Calculated properties

1. α-cristobalite SiO2(101) with 4.9 single silanols per nm², band of the bend of CH bonded to two C and Mg (the 4th highest in wavenumber of 4 such; 3 modes per cell) at the reacting site after the step O-SiMe3* + MgCp2 → O-Mg(C5H5)* + Si(C5H5)Me3 (earlier: SiMe3(NMe2) binds at O-H and loses NMe2 as HNMe2), 1.6 nm² cell: r2SCAN+rVV10 (remark: not checked against measurements; the product may have lower forms) IR intensity per cell from the dynamic dipole normal to the surface 200 km/mol
2. Zn(C<sub>2</sub>H<sub>5</sub>)/Pt(111): rev-vdW-DF2 minimum bond length from adsorbed-species zinc to surface platinum 2.58 Å, internal Zn-C bond length of the adsorbate 1.97 Å, internal C-H bond length of the adsorbate 1.10 Å, d(C–C) in the adsorbate 1.52 Å
3. initially bare amorphous-phase InGaZnO<sub>4</sub> with 7.7 × 10¹⁴ S atoms/cm² incorporated in place of O, in-plane supercell area: 1.16 nm2: r2SCAN+rVV10 (remark: a rebuilt layer, which a real surface needn't reach; from a provisional projection; one patch of a glass that a learned potential made; the slab may be too thin) mean ICOHP of the intact Ga–O back bonds before modification, for surface Ga bonded to 1 S of the added atoms -5.81 eV, final-state average ICOHP of the unbroken back bonds to O of surface Ga atoms having 1 added S neighbours -5.59 eV
4. clean α-Al<sub>2</sub>O<sub>3</sub>(0001), C atom (bonded to 3 H and N; one of 4 alike) of intact adsorbed Hf(NEtMe)4, adsorbate coverage of 0.73 per nm²: r2SCAN ΔSCF on r2SCAN+rVV10 geometries (remark: not checked against measurements) C 1s binding-energy shift relative to gas-phase Hf(NEtMe)4 (C bonded to 3 H and N), averaged over 4 atoms of this kind -0.44 eV, initial state contribution to the C 1s XPS shift relative to C bonded to 3 H and N in Hf(NEtMe)4 vapour, mean of 4 such atoms 0.37 eV, final-state effect on the carbon 1s binding-energy shift relative to carbon bonded to 3 H and N in gas-phase Hf(NEtMe)4, averaged over 4 such sites -0.81 eV
5. 4H-SiC (P63mc), interstitial Ni, 4H polytype, charge +1, 1 unpaired electron, no free-carrier scattering, 1e20 defects/cm³, 300 K, relaxation-time approximation: r2SCAN + T-matrix and Boltzmann transport (remark: this method missed its lab check on dopants that give free carriers; the defect's scattering is probably a little low; leaves out scattering by the defect's spin or reorientation; rough, as its electronic state depends on the k-points) frequency below which phonons carry 50% of the heat 2.4 THz, MFP at the 50% point of the phonon thermal conductivity accumulation function 860 nm
6. monoclinic hafnium dioxide (P2<sub>1</sub>/c), S incorporated on the O sublattice paired with the O vacancy, S = 1/2 center of charge -1 and roughly C1 symmetry, on one O site coordinated by 3 Hf at 2.08 Å on average and another by 3 Hf at 2.08 Å on average: r2SCAN on HSE06 geometries (remark: this charge is never the stable one) sum of Hf atomic spin populations 0.68 electrons, sum of O atomic spin populations 0.29 electrons, sum of S atomic spin populations 0.04 electrons
7. wurtzite gallium mononitride (P6<sub>3</sub>mc), Sc incorporated on the Ga sublattice paired with Zn incorporated on the Ga sublattice, charge 0, spin 1/2, about Cs symmetry, nucleus: Ga with 4 N at 1.93 to 1.96 Å, 1.95 Å from the atom with the most spin: r2SCAN on HSE06 geometries (remark: the isotropic part lacks core polarization; in a test radical the isotropic part was over 25% off the all-electron value) Fermi contact term for ⁶⁹Ga -73.6 MHz, b(⁶⁹Ga) (axial hf term, A∥ = a + 2b) 1.46 MHz
8. β-gallia (C2/m), N incorporated on the O sublattice paired with the O vacancy, first O site 3-coordinate by Ga, mean 1.91 Å, second O site 4-coordinate by Ga, mean 2.01 Å, spin-only moments 1 μB (charge 0) and 0 μB (charge -1), charge -1 in a higher-lying local minimum: DD-r2SCAN (remark: one charge is never the lowest (negative U); such values missed their lab check) Franck–Condon shift d<sub>FC</sub> in charge state 0, from the geometry of charge state -1 1.33 eV, electron–phonon coupling strength (Huang–Rhys factor) in charge state 0, from the geometry of charge state -1 44, effective phonon energy at charge 0, 0/-1 configuration coordinate 26 meV, Franck–Condon shift d<sub>FC</sub> in charge state -1, from the geometry of charge state 0 1.20 eV, electron–phonon coupling strength (Huang–Rhys factor) in charge state -1, from the geometry of charge state 0 38, effective phonon energy at charge -1, 0/-1 configuration coordinate 26 meV
9. AlCl adsorbed on Rh(100): rev-vdW-DF2 (remark: this method missed its lab check) adsorption energy, with more negative values meaning stronger binding -3.78 eV, ΔE<sub>f</sub> (vs. Al(s), HCl(g), H<sub>2</sub>(g)) -3.39 eV
10. rutile tin(IV) oxide, Re incorporated on the Sn sublattice, charge +2, spin 1/2, about D2h symmetry, nucleus: Sn with 6 O at 2.04 to 2.14 Å, 3.22 Å from the atom with the most spin, mean of 2 alike: r2SCAN on HSE06 geometries (remark: the isotropic part lacks core polarization) a<sub>iso</sub>(¹¹⁹Sn) -1163 MHz, axial component b of the tin-119 hyperfine tensor (A∥ = A<sub>iso</sub> + 2b) -21.9 MHz
11. vapor-phase abstraction reaction of Ga(C<sub>2</sub>H<sub>5</sub>)<sub>3</sub> with chlorine atoms producing Ga(CH<sub>3</sub>CH)(C<sub>2</sub>H<sub>5</sub>)<sub>2</sub> and HCl: ωB97X-D3(BJ) q_Ga (Hirshfeld, product 1) 0.46 e, Cl-H distance (new bond, second product) 1.28 Å, Mayer bond order of the new Cl-H bond in the second product 0.99, Hirshfeld charge of the chlorine atom in the second product -0.13 e
12. amorphous mixed oxide of indium, gallium and zinc in the atomic proportions 1:1:4, Zn atom (with a share of the trapped electrons; neighbours O at 2.02, 2.04 and 2.08 Å; nearest metal Ga at 2.56 Å; 1.73 Å from the defect) at an O vacancy (charge 0; the missing O was bonded to 1 Ga and 2 Zn; nearest metals Ga at 1.5 Å, Zn at 1.7 Å, Zn at 2.2 Å, Zn at 3.1 Å and Zn at 3.2 Å): r²SCAN (remark: such values missed their lab check; a learned potential made the glass) ⁶⁷Zn quadrupolar coupling constant C_Q 12.2 MHz, asymmetry parameter of the nuclear quadrupole interaction 0.51
13. Si vacancy near the interface of SiO<sub>2</sub> on the polar faces of 4H-SiC (model 3), SiO<sub>2</sub> on Si-face 4H-SiC(0001), interface 1, 3.2 Å deep in the 4H-SiC, site with 4 C neighbours: TASK (remark: one site in one model; shallow levels aren't counted; the defect moves or rebonds away from this site) favoured charge state with the Fermi energy at the 4H-SiC VBM 2 e, q at E<sub>F</sub> = E<sub>CBM</sub> (4H-SiC) -3 e
14. Ge-Si bond breaking by HF(aq) in SiGe modeled as a GeH<sub>2</sub>(SiH<sub>3</sub>)-SiH<sub>3</sub> cluster, no further explicit waters, etchant at 1 mol/L, direct path with no adduct: PBE0-D3(BJ)/SMD//B3LYP-D4 (remark: this method missed its lab check) relative Gibbs energy of the pre-reactive complex (25 °C, separated reactants as zero) 20.3 kJ mol⁻¹, Gibbs energy at 25 °C of the activated complex (forming Ge···F, breaking Ge···Si, transfer of H) minus that of the isolated reactants 197.4 kJ mol⁻¹, free energy of the product complex with respect to the isolated reactants at 25 °C 6.2 kJ mol⁻¹
15. Hf<sub>0.5</sub>Zr<sub>0.5</sub>O<sub>2</sub>:Be (Pca2₁, 3.12% cation-site substitution, 1.56% of O sites vacant for charge balance), polar-phase (111) in-plane lattice, ε<sub>∥</sub> = +2%, this phase in its lowest-energy epitaxial orientation, single quasirandom Zr<sub>16</sub>Hf<sub>15</sub>BeO<sub>63</sub> supercell: DFT-LDA (remark: not checked against measurements) shortest pseudocubic lattice parameter 5.044 Å, pseudocubic lattice parameter b<sub>pc</sub>, with a<sub>pc</sub> ≤ b<sub>pc</sub> ≤ c<sub>pc</sub> 5.057 Å, max(a<sub>pc</sub>, b<sub>pc</sub>, c<sub>pc</sub>) 5.222 Å
16. H-covered Si(001)-2×1, strained by +1.5% in its plane, neutral S atom on Si's site, 2.44 nm² cell: rev-vdW-DF2//r2SCAN+rVV10 (remark: r2SCAN+rVV10 missed its lab check; includes a rearrangement of the surface; may include the trapping of the dopant's carrier) E<sub>seg</sub>, 9th → 1st (outermost) layer (negative if favorable) -0.39 eV, segregation energy from the ninth to the second atomic layer, negative if favourable -0.17 eV, segregation energy from the ninth to the third atomic layer (between the dimer rows), negative if favourable 0.16 eV, E<sub>seg</sub>, 9th → 3rd layer, under a dimer row (negative if favorable) -0.24 eV
17. (001)-oriented ferroelectric KNbO<sub>3</sub> film (P4mm) sandwiched between short-circuited TiN(001) electrodes, 16 cation planes thick, ending in NbO2 below and KO above, rock-salt TiN strained to fit the film, started as one domain, polarized toward the top interface, polarity named as it started: r2SCAN+rVV10 (remark: not checked against measurements; the electrode is strained by up to 6.0%; the film split into two opposed domains, so its polarization and field are only means; carriers spilled into the film in r2SCAN+rVV10, so barriers and fields reflect a pinned band edge, not the interface) out-of-plane zero-field polarization of the structure at the film center 1.5 μC cm⁻²
18. bare TiO<sub>2</sub> rutile (110) surface, surface Ti atom (bonded to 5 O, and to Cl of the adsorbate; 0.9 Å below the adsorbate-free surface's top heavy atom) beside reacted MoO2Cl2 (split into ClMoO2 (on O and Ti) and Cl (on Ti)), adsorbate coverage of 0.87 per nm²: PBEsol ΔSCF on r2SCAN+rVV10 geometries (remark: its lab check passed, but had no case like this; its calibration, in a metal, may not carry over; other products may be lower; less sure, as electrons probably drifted into a level that the hole pulls down; less sure for a transition metal in a compound) Ti 2p3/2 BE (vs. E<sub>vac</sub> of the adsorbate-free surface, one-point calibration to experiment) 463.46 eV
19. NH<sub>3</sub>* + F* → NH<sub>2</sub>* + HF* on Ru(0001) (11.8 F/nm² precoverage), periodic surface cell of 1.02 square nanometres: harmonic transition-state theory on r2SCAN+rVV10//rev-vdW-DF2 (remark: the same calculation in rev-vdW-DF2 missed its lab check on clean surfaces' barriers; an adsorbed state may be short-lived) log10 of the reverse rate constant in s⁻¹ at 300 °C, per site at unit coverages 2.8
20. rocksalt-structured Al<sub>0.67</sub>Sc<sub>0.33</sub>N with 2.08% of its cation sites taken by Ca and 2.08% by Si, fully relaxed, single Al<sub>30</sub>Sc<sub>16</sub>SiCaN<sub>48</sub> SQS: HSE06 on r2SCAN+rVV10 geometries (remark: this method missed its lab check) computed bandgap (counting any defect levels) 2.39 eV
21. amorphous mixed oxide of indium, gallium and zinc in the atomic proportions 2:3:1, O atom (bonded to 1 In and 2 Ga at 1.83 to 2.04 Å), defect-free quenched configuration #6: r²SCAN (remark: such values missed their lab check; a learned potential made the glass) ¹⁷O QCC (C_Q) 4.58 MHz, asymmetry parameter of the nuclear quadrupole interaction 0.63
22. formation of Ir* and F* from IrF* on the Ir(111) surface with B preadsorbed at an areal density of 23.3 nm⁻², periodic surface cell of 1.03 square nanometres: harmonic transition-state theory on RPBE//rev-vdW-DF2 (remark: the surface itself rearranges; the search may have missed a lower arrangement of the layer) 200 °C forward rate constant, log10(k/s⁻¹) -1.0, 300 °C forward rate constant, log10(k/s⁻¹) 1.3, 400 °C forward rate constant, log10(k/s⁻¹) 2.9, log10 of the reverse rate constant in s⁻¹ at 300 °C, per site at unit coverages -4.6
23. a-GaZnO (Ga:Zn = 1:1), Zn atom (bonded to 4 O and 1 H; to 4 O without the defect; 1.78 Å from the defect) at an O vacancy holding one H (charge +1; as H on metal; the missing O was bonded to 1 Ga and 2 Zn; nearest metals Zn at 1.6 Å, Zn at 1.9 Å, Ga at 2.8 Å, Ga at 3.2 Å and Ga at 3.4 Å): HSE06 on r2SCAN geometries (remark: such values missed their lab check; a learned potential made the glass; includes a lasting rearrangement of the glass) ⁶⁷Zn quadrupolar coupling constant C_Q -17.2 MHz
24. Rh in place of one Ni atom 3.4 Å below the ferromagnetic Ni(100) surface: BEEF-vdW on rescaled rev-vdW-DF2 geometries (remark: the same calculation in rev-vdW-DF2 missed its lab check on pure metals) substitution energy of Rh for Ni relative to solid Rh and ferromagnetic bulk Ni 0.11 eV, segregation energy E<sub>seg</sub> with respect to the same type of site at a depth of 5.2 Å (negative if this site is favoured) 0.00 eV
25. ordered AlSb<sub>0.5</sub>As<sub>0.5</sub> (P-4m2), Nb incorporated on the Al sublattice, alloy with an ordered atomic arrangement: DD-RSH-CAM ZPL position for electron capture by a center of charge +1 1.15 eV, Franck–Condon shift for electron capture at charge +1 0.14 eV, mean phonon energy of the q → q − 1 electron-capture transition with q = +1 31 meV, lower bound on the HR factor for electron capture at charge +1 4.4, classical electron capture barrier for charge state +1 1.87 eV, PL band maximum ħω_max for radiative capture of a CBM electron in charge state +1 1.01 eV
26. VN (P-6m2), Sn migration by the vacancy mechanism, on N's site, paired with a vacancy of N: RPBE on r2SCAN geometries (remark: not checked against measurements; a structure wasn't relaxed in its final electronic state; an upper bound; activation energies built on it missed their lab check) in-plane migration barrier, (001) plane 3.50 eV, upper bound on the 3D migration barrier 3.73 eV, highest transition-state energy among the impurity hops, referenced to the ground-state impurity–vacancy complex 2.32 eV
27. gold (Au) (Fm-3m), H interstitial defect paired with a monovacancy: RPBE (remark: not checked against measurements) defect formation energy relative to the lowest-energy H site 0.10 eV
28. monoclinic zirconium oxide, Al incorporated on the Zr sublattice paired with Ta incorporated on the Zr sublattice, ground-state structure at each charge state q: DD-r2SCAN (remark: the supercell may bias an open shell's anisotropy; not checked against measurements) strain derivative of the defect formation energy, dE_f/dε, for biaxial tension in the (001) plane, q = -1, E<sub>F</sub> at the VBM 241 meV/%, rate of change of formation energy with axial tensile strain, stress applied along [100] only, charge -1, electron chemical potential at the valence band maximum -8 meV/%
29. In vacancy in the interfacial region between Al<sub>2</sub>O<sub>3</sub> and the As-terminated In<sub>0.5</sub>Ga<sub>0.5</sub>As(001) substrate, 8.4 Å into the In<sub>0.5</sub>Ga<sub>0.5</sub>As from interface 2, lower As-terminated (001) In<sub>0.5</sub>Ga<sub>0.5</sub>As surface against Al<sub>2</sub>O<sub>3</sub>, 4 As nearest neighbours: r²SCAN (remark: one site in one model; a metastable level in HSE06; the defect moves or rebonds away from this site; the same calculation in HSE06 missed its lab check) Fermi level position above the In<sub>0.5</sub>Ga<sub>0.5</sub>As VBM where the stable charge state changes between +3 and +2 0.05 eV
30. clean (10-10) face of AlN, reaction GeH4(g) → GeH3* + H* (dissociative adsorption; GeH3 goes to the Al atom and H to the N atom) at two top atoms that face each other across a trough (bare Al and bare N), 1.23 nm² simulation cell: transition-state theory on HSE06-D3(BJ)//r2SCAN+rVV10 (remark: r2SCAN+rVV10 missed its lab check on barriers) log₁₀ of the rate of crossing the barrier from the gas, per free site, in s⁻¹, at p = 1 Torr and T = 1100 °C 4.5, log₁₀ of the rate of crossing the barrier from the gas, per free site, in s⁻¹, at p = 1 Torr and T = 1350 °C 4.4, log₁₀ of the rate of crossing the barrier from the gas, per free site, in s⁻¹, at p = 1 Torr and T = 1600 °C 4.4, log10 k (s⁻¹) for barrier crossing from the adsorbed state, 1100 °C 11.5, log10 k (s⁻¹) for barrier crossing from the adsorbed state, 1350 °C 11.7, log10 k (s⁻¹) for barrier crossing from the adsorbed state, 1600 °C 11.8
31. HfF4(-111), reaction Hf(OCH3)3* + F* → Hf vacancy + HfF(OCH3)3(g) at a top Hf atom (originally bonded to 6 F), 1.78 nm² cell: rev-vdW-DF2//r2SCAN+rVV10 (remark: not checked against measurements) E<sub>des</sub>(etch product) 3.07 eV
32. CHNH* dissociation into CH* + NH* on the silicon-terminated (210) surface of HfSi (b < c < a setting): r2SCAN+rVV10//rev-vdW-DF2 (remark: not checked against measurements) reaction energy at infinite separation of the adsorbed species -1.15 eV